Simulation summary

CaSc2O4 in P21/m; LDA (remark: doubtful); harmonic average of the effective mass of holes over crystal directions: 1.232 m_0
Ga3In2N4Sb in Imm2; optB88-vdW; density of states within about 0.2 eV of the Fermi energy: 0.117 states/eV per atom
B2 RhZn, on the lattice of RhAl; LDA (remark: without LO-TO splitting); highest optical phonon frequency at Γ: 239 1/cm
GeSi4Sn in Cm; SCAN; density of states within about 0.4 eV of the Fermi energy: 0.101 states/eV per atom
HgLi2PbTe4 in I-42m; r²SCAN (remark: doubtful: the gap is so narrow that the bands may be inverted); harmonic average of the effective mass of holes over crystal directions: 0.146 m_0
AgBr2Cs in P4/nmm; HSE; calculated E_gap: 3.06 eV
Ba2LuPO6 in Fm-3m, +1.6% biaxial strain in the (001) plane; optPBE-vdW; calculated E_gap: 3.87 eV
CuTiW in I4mm; vdW-DF2; E_f: 0.21 eV atom⁻¹
Al3InSb4 in Pmm2; r²SCAN; d_max from Al to its first coordination shell: 2.693 angstrom
Ni5Tl in Cmmm; HSE (remark: doubtful: the cell isn't fully relaxed); calculated E_gap: 0.00 eV
magnesium cyanamide (MgCN2) in P63/mmc, +2.25% shear strain between [1-100] and [0001]; QSGW; calculated E_gap: 7.07 eV
Ba2Ga2Sr in P-3m1; r²SCAN; volume: 38.3 Å³ per atom